| Crystal | Symmetry | System | Theory | Surface energy σ [J/m^2] |
|---|---|---|---|---|
| Bi2NiO6(110) surface | P42/mnm | - | r²SCAN+U | 0.94 |
| Zr8O3N2(100) surface | C2/m | - | DFT-r2SCAN | 1.65 |
| Na2CdCl4(011) surface | Pbam | - | DFT-r2SCAN | 0.29 |
| Ca2PtN2 | Immm | (013) surface | DFT-r2SCAN | 1.01 |